With PBE0-D3(BJ), we obtain for the gas-phase reaction Al(C2H5)2(EtCp) → Al(C2H5)2(CH3) + cyclo[C(CH2)CHCHCHCH] (remark: a bond opens before this saddle, over an unknown barrier) a magnitude of the transition state's imaginary frequency of 374 cm-1, a C-C distance in the transition state (breaking bond) of 2.179 Å, a Al-C distance in the transition state (breaking bond) of 2.211 Å and a Al-C distance in the transition state (forming bond) of 2.139 Å.
With PBE0-D3(BJ), we obtain for the gas-phase reaction BCl2(NHEt) → BCl2(NH2) + C2H4 a magnitude of the transition state's imaginary frequency of 1954 cm-1, a C-H distance in the transition state (breaking bond) of 1.316 Å, a N-C distance in the transition state (breaking bond) of 2.137 Å and a N-H distance in the transition state (forming bond) of 1.490 Å.
With PBE0-D3(BJ), we obtain for the gas-phase reaction Si(CH3)3(OCH(CH2N(CH3)2)(CH3)) → CH3N(CH3)CH2CHCH2 + Si(CH3)3(OH) a magnitude of the transition state's imaginary frequency of 1868 cm-1, a C-H distance in the transition state (breaking bond) of 1.353 Å, a C-O distance in the transition state (breaking bond) of 1.972 Å and a O-H distance in the transition state (forming bond) of 1.287 Å.
Calculations on the gas-phase reaction GaH2Ph → GaH + C6H6 with PBE0-D3(BJ) yield a magnitude of the transition state's imaginary frequency of 1257 cm-1, a Ga-H distance in the transition state (breaking bond) of 1.551 Å, a Ga-C distance in the transition state (breaking bond) of 2.233 Å and a C-H distance in the transition state (forming bond) of 1.682 Å.
Calculations on the gas-phase reaction BH3 → BH + H2 with ωB97M-V yield a magnitude of the transition state's imaginary frequency of 246 cm-1, a shortest B-H distance in the transition state (breaking bond) of 1.808 Å, a longest B-H distance in the transition state (breaking bond) of 2.023 Å and a H-H distance in the transition state (forming bond) of 0.77 Å.
Calculations on the gas-phase reaction La(NiPr2)3 → LaH(NiPr2)2 + iPrN=CMe2 with PBE0-D3(BJ) yield a magnitude of the transition state's imaginary frequency of 234 cm-1, a C-H distance in the transition state (breaking bond) of 2.153 Å, a La-N distance in the transition state (breaking bond) of 2.576 Å and a La-H distance in the transition state (forming bond) of 2.225 Å.
Calculations on the gas-phase reaction Hf(NEt2)4 → HfH(NEt2)3 + EtN=CHMe with PBE0-D3(BJ) yield a magnitude of the transition state's imaginary frequency of 132 cm-1, a C-H distance in the transition state (breaking bond) of 1.945 Å, a Hf-N distance in the transition state (breaking bond) of 2.417 Å and a Hf-H distance in the transition state (forming bond) of 1.941 Å.
Calculations on the gas-phase reaction W(OtBu)6 + H2O → W(OH)(OtBu)5 + tBuOH with PBE0-D3(BJ) yield a magnitude of the transition state's imaginary frequency of 169 cm-1, a O-H distance in the transition state (breaking bond) of 1.065 Å, a W-O distance in the transition state (breaking bond) of 2.202 Å, a O-H distance in the transition state (forming bond) of 1.308 Å and a W-O distance in the transition state (forming bond) of 2.401 Å.